| Compound | System | Functional | Remark | Vertical level above valence band of amorphous Hf0.5Zr0.5O2 (charge +2 to +1) [eV] | Relaxation energy after the vertical transition (charge +2 to +1) [eV] | Mass-weighted displacement ΔQ between the charge states (+2/+1) [amu^½ Å] |
|---|---|---|---|---|---|---|
| extra O atom at an interstitial site near the amorphous Hf0.5Zr0.5O2/amorphous SiO2 interface | 4.0 Å into amorphous Hf0.5Zr0.5O2 from interface 1, bonded to 3 Hf + 1 O at charge +2 and to 1 Hf + 1 Si at charge -2 | hybrid DFT (HSE06) | one site in one model; a metastable level; the glass itself may hold the carrier; includes a wider rearrangement of the stack; the defect moves or rebonds away from this site; not converged with the cell's size; this method missed its lab check; includes rebonding | 5.04 | 4.29 | 6.5 |